When the point defect Co_Ni (site 2 of 2) in tetragonal Ni3Pd5 (space group P4/mmm) (16.7% Co doping) is calculated with optB88-vdW, the DOS within ~0.4 eV of E_F is 1.453 states/eV per atom, the spin polarization around the Fermi energy is -53.75 %, the total spin moment m_s of the cell is 9.127 μB and the largest on-site spin moment is 2.000 μB.